Simulation summary

With harmonic transition-state theory on optB88-vdW//rev-vdW-DF2, we obtain for the reaction IrO(hfac)* → Ir(hfac)* + O* on Ir(111) (hfac: hexafluoroacetylacetonate) (remark: the same calculation in rev-vdW-DF2 missed its lab check on barriers) a decadic logarithm of the forward rate coefficient in s⁻¹ at 200 °C of 7.4, a decadic logarithm of the forward rate coefficient in s⁻¹ at 300 °C of 8.6, a decadic logarithm of the forward rate coefficient in s⁻¹ at 400 °C of 9.5 and a log10(k_rev/s⁻¹) at 300 °C, per site at unit coverages of 6.7.